Calculated properties

| crystal | space group | case | method | result |
|---|---|---|---|---|
| rock-salt ZnS | Fm-3m | -0.8% biaxial strain in the (001) plane | r2SCAN | median of the optical transition energies 5.302 eV; E_strained − E_unstrained 1.128 meV per atom; mean biaxial stress (tension positive) -1.354 GPa |
| K₆OSe₂ | P3̄m1 | - | TASK | median of the optical transition energies 8.547 eV |
| AsAlNSb | P3m1 | - | BEEF-vdW | median of the optical transition energies 2.028 eV |
| lithium nitride | Pm3̄m | - | WC | median of the optical transition energies 3.278 eV |
| B8 barium monoxide | - | (112̄0) plane strained biaxially by -2.4% | G0W0+BSE | median of the optical transition energies 7.172 eV |
| CdGeMg₂O₄ | Pmm2 | lattice parameters set to CdSnMg₂O₄ values | HSE06+BSE | median of the optical transition energies 4.226 eV |
| Zn₃CdO₄ | R3̄m | +2% biaxial (0001) strain at constant perpendicular cell length | PBEsol | median of the optical transition energies 5.920 eV; E_strained − E_unstrained 9.347 meV per atom; mean biaxial stress (tension positive) 7.152 GPa |
| hafnium disulphide | P6₃/mmc | lattice parameters set to TiS₂ values | r2SCAN+D3(BJ) | median of the optical transition energies 4.620 eV |
| SnHf₃Cd₄O₁₂ | P1̄ | [001] axis strained uniaxially by -1.5% | r2SCAN | median of the optical transition energies 8.556 eV; E_strained − E_unstrained 2.482 meV per atom; longitudinal stress in uniaxial tension (+) or compression (−) -4.162 GPa |
| KSrBi | P4/nmm | - | HSE06+BSE | median of the optical transition energies 2.690 eV |
| HgBaKSb | F4̄3m | - | r2SCAN | median of the optical transition energies 2.136 eV |
| krypton | Fm3̄m | - | r2SCAN+D3(BJ) | median of the optical transition energies 13.59 eV |